| crystal | measured | functional | calculated Vickers hardness (empirical relation) [GPa] | v$_{L}$ (polycrystal) [km/s] | polycrystalline transverse sound velocity [km/s] | Debye temperature (elastic) [K] |
|---|---|---|---|---|---|---|
| gallium antimonide | microindentation hardness = 4.48 GPa, longitudinal speed of sound = 4.3 km/s, transverse speed of sound = 2.52 km/s, Debye temperature = 265 K (bulk value) | DFT-PBEsol | 4.654 | 4.080 | 2.353 | 254.5 |